Computed values

Calculations on the complex formed by substitutional B and a Si interstitial in Si (N↑ − N↓ equivalent to 0 μB at q = +1 and 1 μB at q = 0) with HISS (remark: one charge is never the lowest (negative U); the carrier changes its orbital on the way; from an extrapolated curve; such barriers missed their lab check, and real ones can be far lower) yield an E_b,n (classical, CC diagram, q = +1 before capture) of 0.13 eV, a Marcus electron-capture barrier, q = +1 of 0.07 eV and a Marcus barrier for hole capture in charge state 0 of 0.03 eV.
With DD-PBE0 on HSE06 geometries, we obtain for the complex formed by a substitutional C impurity at the O site and a substitutional S impurity at the O site in baddeleyite-type HfO2 (charge -1, spin 1/2, on the O site with 4 Hf at a mean 2.20 Å and the O site with 3 Hf at a mean 2.08 Å, about C1 symmetry, nucleus: Hf with 5 O at 2.04 to 2.35 Å, 1 C at 2.17 Å and 1 S at 2.54 Å, 2.17 Å from the atom with the most spin) (remark: this charge is never the stable one; the isotropic part lacks core polarization) an A_iso(¹⁷⁷Hf) of -16.3 MHz and a dipolar ¹⁷⁷Hf hyperfine coupling constant T (A∥ = a_iso + 2T) of 1.65 MHz.
Calculations on a surface Ga atom (bonded to 3 O, and to C of the adsorbate; 0.1 Å above the adsorbate-free surface's top heavy atom) beside reacted ZnEt2 (split into C2H5Zn (on Ga and O) and C2H5 (on Ga)) on beta-Ga2O3 (010) (clean surface) (surface coverage 0.73 nm⁻²) with r2SCAN ΔSCF on r2SCAN+rVV10 geometries (remark: its lab check passed, but had no case like this; the surface is metastable, as it has a lower form; other products may be lower) yield a Ga 2p3/2 binding energy shift relative to the substrate peak of -0.45 eV, a Ga 2p3/2 core-level shift excluding final-state screening, relative to the same line of the substrate of -0.25 eV and a final-state (screening) contribution to the Ga 2p3/2 binding energy shift from the substrate line of -0.20 eV.
With r2SCAN+rVV10, we obtain for the removal of one surface atom as GaF3(g) on GaN(0001) with a 3:4 F:top-layer Ga ratio, after substitution of 5.7 N nm⁻² by 3 F apiece (lateral cell area of 1.05 nm²) (remark: not checked against measurements; a rebuilt layer, which a real surface needn't reach; an upper bound; the polar slab has an unscreened field) a ΔE_rem (minimum over sites found, any ligands supplied by the surface) of 2.27 eV.
Calculations on the band of the O-H stretch of hydrogen-bonded OH bonded to Si (one mode per cell) at the reacting site before the step O-HfCl3* + glycol → O-HfCl2(OCH2CH2OH)* + HCl (earlier: HfCl4 binds at O-H and loses Cl as HCl) on α-cristobalite SiO2(101) with 4.9 single silanols per nm² (1.6 nm² cell) with r2SCAN+rVV10 (remark: such values missed their lab check in r2SCAN+rVV10) yield a vibrational frequency in the harmonic approximation of 3634 1/cm and a harmonic frequency of the deuterated isotopologue (D replacing H) of 2647 1/cm.
Calculations on a bilayer of SnSSe (S-Sn-Se from the bottom) on SnSe2 midway between AbC AbC and AbC BcA stacking (sites lettered from the bottom, anions in capitals, strained to a common lattice) with HSE06-D3(BJ) on r2SCAN+rVV10 geometries (remark: not checked against measurements; sensitive to the layer spacing, which this method didn't relax) yield a stacking energy relative to AbC AbC of 39.90 meV per unit cell.
Calculations on wurtzite Al0.67Sc0.33N in which Si replaces 8.33% of the cations and C replaces 8.33% of the anions (zero stress, single Al28Sc16Si4C4N44 SQS, homogeneous polarization switching via the nonpolar h-BN-like phase) with r2SCAN+rVV10 yield a V‡ per cation site of 21.94 Å³, a ratio of lattice constants c/a at the transition state of 1.287 and a theoretical E_gap (at the transition state) of 1.6 eV.
Calculations on diffusion of the O interstitial or interstitialcy along the (11-21) twin boundary in WC-type TaN with DFT-PBEsol (remark: not checked against measurements) yield an E_seg relative to the same defect in bulk TaN (negative = bound) of -1.36 eV.
Calculations on BAs (F-43m) at 6.25% Mg occupancy of the B site (2.3×10²¹ Mg atoms per cm³) (without spin-orbit coupling, periodic arrangement of neutral dopant atoms, undoped bulk r2SCAN cell dimensions) with DFT (r2SCAN) (remark: not checked against measurements) yield an impurity potential seen by holes 0.52 eV from E_V at a crystal momentum transfer of 0.93 Å⁻¹ (rms matrix element × V_cell) of 140 eV Å³.
With DFT (r2SCAN), we obtain for an O atom (bonded to 4 Zn; 3.75 Å from the defect) at interstitial H (charge -1; as a hydroxyl; nearest metals Zn at 2.4 Å, In at 2.8 Å, In at 2.9 Å, In at 3.0 Å and In at 3.1 Å) in amorphous In-Zn mixed oxide with a molar In-to-Zn ratio of 2:1 (remark: such values missed their lab check; a learned potential made the glass; metals trap two of the electrons, and in HSE06 such forms are almost never as stable as charge +1; the sign means little, as η is near 1) a ¹⁷O quadrupole coupling C_Q (eQV_zz/h) of 1.55 MHz and an asymmetry parameter of the nuclear quadrupole interaction of 0.96.
With LAK on r2SCAN+rVV10 geometries, we obtain for 2H-WSe2:P (P63/mmc, [P] = 3.2×10²⁰ cm⁻³, 1% of Se sites) (bulk layered host at its undoped r2SCAN+rVV10 lattice constants, regularly spaced neutral dopants, without spin-orbit effects) (remark: the same calculation in HSE06 missed its lab check) an optical mass for E ∥ c in the rigid-band model of the undoped crystal at matched hole density of 0.886 m_e and an optical mass m*_opt normal to c (undoped host, rigid bands, same hole concentration) of 0.801 m_e.
Calculations on an ordered monolayer of the phosphonic acid C11H23O3P (R-PO(OH)2 → RPO3H* + H*, R = undec-10-enyl, H* on a surface anion) on uncovered (10-10) surface of hexagonal wurtzite-type ZnO (grafting density 2.98 molecules/nm², 1 per simulation cell) with BEEF-vdW on rev-vdW-DF2 geometries (remark: not checked against measurements) yield a grafting energy per molecule from the vapour onto the ungrafted surface (favourable when negative) of -3.59 eV.
Calculations on the complex formed by substitutional S and an interstitial H atom in cubic diamond (C) (N↑ − N↓ equivalent to 0 μB at q = +1 and 1 μB at q = 0) with HSE06 + one-dimensional multiphonon theory (remark: the carrier changes its orbital on the way; from an extrapolated curve; other routes probably dominate; such values missed their lab check badly, and real capture can be far faster) yield a σ_n (direct multiphonon, 300 K, q = +1) of 4.2e-17 cm², a σ_n (direct multiphonon, 150 K, q = +1) of 4.9e-17 cm², a σ_n (direct multiphonon, 450 K, q = +1) of 6.6e-17 cm², an electron capture coefficient C_n at room temperature by direct multiphonon capture, initial charge state +1 of 7.1e-10 cm³/s and an E_a of the electron capture cross section around 300 K, defect initially in charge state +1 of 0.02 eV.
With ωB97X-D3(BJ), we obtain for the reactant complex (RC) of the protolysis SiF(OH)3(g) + H2O(g) → Si(OH)4(g) + HF(g) (in the singlet electronic state) an entropy relative to the separated reactants at 298 K and 1 bar of -133.5 J/(mol K) and a total Hirshfeld charge of the reactant 1 fragment of -0.05 e.
With harmonic transition-state theory on rev-vdW-DF2, we obtain for the reaction Ir(acac)(CO)2* → Ir(CO)2* + acac* on Ir(211) precovered with 1.6 acac per nm² (1.82 nm² cell, acac: acetylacetonate) (remark: this method missed its lab check on clean surfaces' barriers; the layer has a lower arrangement that the search missed; the barrier may be too high, as the path starts above the reactants' lowest state; the layer rearranges into a higher form than its reference, and a lower one may exist; the search may have missed a lower arrangement of the layer; may be too fast, as any rise to the separated fragments isn't counted) a log10 of the reactive sticking probability at 300 °C, assuming no blocking by the layer of 0.0.
With r2SCAN+rVV10, we obtain for an isolated Ru adatom at the B-type step (triangular microfacet) on Au(111) (remark: this method missed its lab check on barriers; the adatom is metastable, as it's lower once it enters or rearranges the surface) an activation energy for adatom hopping on the upper terrace of 0.112 eV, a hopping activation energy along the base of the step of 0.580 eV, an E_ES (hopping), descent saddle relative to terrace saddle of 0.397 eV, an E_ex for descent of the step (from the upper edge) of 0.033 eV and an E_ES (exchange), descent saddle relative to terrace saddle of -0.125 eV.
Calculations on interstitial O in amorphous InGaZnO4 (cooled at 270 K/ps) (at a site where it rests at charge 0 as a peroxide ion, with O bonded to Zn at 2.01 Å, Zn at 2.05 Å, In at 2.34 Å, and O bonded to Zn at 2.06 Å, Ga at 2.14 Å) with DFT (r2SCAN) (remark: a learned potential made the glass; not checked against measurements, and a related check on crystals missed; one site in one model; includes a lasting rearrangement of the glass) yield a charge-state transition level (0/−2) referenced to the VBM of 0.46 eV.
Calculations on the 60 Ga atoms in amorphous Ga-Zn mixed oxide with a molar Ga-to-Zn ratio of 5:1 (quenched sample no. 3, free of defects) with HSE06 on r2SCAN geometries (remark: such values missed their lab check; a learned potential made the glass) yield an average magnitude of the ⁷¹Ga quadrupole coupling constant C_Q over all Ga atoms of 18.4 MHz, a mean absolute value of C_Q (eQV_zz/h) for ⁷¹Ga in the 38 GaO4 units of 19.2 MHz and a mean absolute value of C_Q (eQV_zz/h) for ⁷¹Ga in the 20 GaO5 units of 17.5 MHz.
Calculations on the complex formed by a substitutional Mg impurity at the Si site and a Si-on-C antisite in 4H-SiC (4H polytype, charge -1, spin 1/2, on the quasi-cubic site of C and the quasi-cubic site of Si, about C3v symmetry, nucleus: Si with 3 Si at 2.17 Å and 1 Mg at 2.40 Å, part of the defect and with the most spin) with hybrid DFT (HSE06) yield a N↑ − N↓ in the atom's Voronoi cell of 0.448 electrons, a l = 0 projected spin population in the atom's PAW sphere of 0.036 electrons, a p-projected spin magnetization within the atom's PAW sphere of 0.196 electrons and a d-projected spin magnetization within the atom's PAW sphere of -0.001 electrons.
Calculations on the transition state for gas-phase ligand exchange between HfI4 and TiCl4 to give HfClI3 and TiCl3I (step 2 of 2 along the singlet reaction coordinate) with ωB97X-D3(BJ) yield an unsigned imaginary frequency ν_i of 18 1/cm and a total Hirshfeld charge of the reactant 1 fragment of 0.06 e.
Calculations on the first intermediate in the aqueous cleavage of the Si-N bond of Si(OH)-NH at a corner of the cage Si4(NH)6, whose other corners bear H (a cluster model of silicon nitride) by H3PO4 (3 further explicit waters, etchant at 1 mol/L, associative path; at this point: adduct) with B3LYP-D4/C-PCM yield an interatomic distance r(Si-N) for the bond to the departing group of 2.160 angstrom.
Calculations on Hg on Sn's site in rutile SnO2 (space group P42/mnm) (charge 0, spin 1, about D2h symmetry, nucleus: O with 2 Sn at 2.04 to 2.05 Å and 1 Hg at 2.17 Å, 2.17 Å from the atom with the most spin, mean of 4 alike) with hybrid DFT (HSE06) yield a ¹⁷O Fermi contact term of -29.3 MHz, a ¹⁷O anisotropic hfi parameter (A∥ − a)/2 of -20.7 MHz, a nuclear quadrupole coupling constant of ¹⁷O of 8.71 MHz, a nuclear quadrupole coupling asymmetry η of 0.45, a N↑ − N↓ in the atom's Voronoi cell of 0.245 electrons and a l = 0 projected spin population in the atom's PAW sphere of 0.009 electrons.
Calculations on Al migration by the vacancy mechanism in NbSi2 (space group P6222) (on Si's site, paired with a vacancy of Si) with PBEsol on r2SCAN geometries (remark: not checked against measurements; activation energies built on it missed their lab check) yield a migration energy along [001] of 0.83 eV, an upper bound on the barrier to 3D long-range migration, E_m of 0.96 eV and an E_saddle,max (solute hops) − E_min (solute–vacancy pair) of 0.75 eV.
With hybrid DFT (HSE06), we obtain for the complex formed by a substitutional Ga impurity at the In site and a substitutional Ga impurity at the In site in bixbyite In2O3 (space group Ia-3, #206) (charge +1, spin 1/2, on the In site with 6 O at a mean 2.18 Å and the In site with 6 O at a mean 2.19 Å, about C1 symmetry, nucleus: In with 6 O at 2.13 to 2.27 Å, 4.78 Å from the atom with the most spin) (remark: the isotropic part lacks core polarization) an isotropic hyperfine coupling constant a_iso for ¹¹⁵In of -35.6 MHz and a ¹¹⁵In dipolar hyperfine coupling T (A∥ = A_iso + 2T) of 1.50 MHz.
Calculations on an In atom (with a share of the trapped electrons; neighbours O at 2.09, 2.13, 2.17 and 2.32 Å; nearest metal Ga at 2.59 Å; 1.65 Å from the defect) at an O vacancy (charge 0; the missing O was bonded to 3 In and 1 Ga; nearest metals In at 1.7 Å, Ga at 2.1 Å, In at 2.3 Å, In at 2.4 Å and Ga at 3.0 Å) in amorphous In-Ga mixed oxide with a molar In-to-Ga ratio of 1:2 with LAK on r2SCAN geometries (remark: such values missed their lab check, which had only other elements; a learned potential made the glass) yield a quadrupole coupling constant C_Q of ¹¹⁵In of -257 MHz and an asymmetry parameter of the nuclear quadrupole interaction of 0.38.
Calculations on Rh migration by the interstitial mechanism in HfB2 (space group P6/mmm) with optB86b-vdW on r2SCAN geometries (remark: not checked against measurements; may not be converged with the cell's size) yield a solution energy at the highest saddle point, relative to bulk Rh of 11.04 eV.
Calculations on the complex formed by a substitutional Ca impurity at the Zr site and a substitutional Ta impurity at the Zr site in monoclinic ZrO2 (charge 0, spin 1/2, about C1 symmetry, nucleus: Zr with 7 O at 2.07 to 2.22 Å, 2.22 Å from the atom with the most spin) with hybrid DFT (HSE06) (remark: this charge is never the stable one; the isotropic part is numerically unsure by about 3 MHz; the isotropic part lacks core polarization) yield an isotropic ⁹¹Zr HFCC of 10.2 MHz.
Calculations on the reaction [CH3][N]1[SiH]2[N]([CH3])[C]12[CH3]* → cyclo[C(CH3)(NCH3)N(CH3)SiH]* on Co(0001) with rev-vdW-DF2 (remark: not checked against measurements) yield a reaction energy at infinite separation of the adsorbed species of 0.91 eV.
Calculations on an O atom (bonded to 2 In and 1 Ga; 3.52 Å from the defect) at interstitial H (charge -1; as a hydroxyl; nearest metals Ga at 2.6 Å, In at 2.7 Å, In at 2.9 Å, In at 2.9 Å and Ga at 2.9 Å) in amorphous In-Ga mixed oxide with a molar In-to-Ga ratio of 1:1 with DFT (r2SCAN) (remark: such values missed their lab check; a learned potential made the glass; metals trap two of the electrons, and in HSE06 such forms are almost never as stable as charge +1) yield a ¹⁷O quadrupole coupling C_Q (eQV_zz/h) of 5.16 MHz and an asymmetry parameter of the nuclear quadrupole interaction of 0.47.
With hybrid DFT (HSE06), we obtain for Ti on Si's site near the interface of SiO2 on the polar faces of 4H-SiC (1.3 Å into the 4H-SiC from interface 2, the C face, (000-1), of 4H-SiC against SiO2, at a site bonded to 4 C) (remark: one site in one model; this method missed its lab check) a C-13 A_iso for the atom with the most unpaired spin in the +1 charge state of 26.9 MHz.
Calculations on an O vacancy with added 2 H near the interface of amorphous SiO2 on amorphous InGaZnO4 (2.2 Å into the amorphous InGaZnO4 from interface 2) with HISS (remark: one site in one model; the passivant doesn't stay bonded at the defect; includes a wider rearrangement of the stack; an unsure charge correction; not checked against measurements) yield a binding energy against dissociation into 2 free H atoms (positive = bound), at E_F = E_C of amorphous InGaZnO4 of 4.69 eV.
Calculations on a substitutional S impurity at the Sb site in Al2SbAs (space group P-4m2, #115) (atomically ordered alloy, each species in equilibrium with its pure elemental phase) with rev-vdW-DF2 with HSE06 band edges (remark: not checked against measurements) yield a defect formation enthalpy with the Fermi energy at midgap of -1.38 eV and a defect charge state q (E_F at midgap) of 1 e.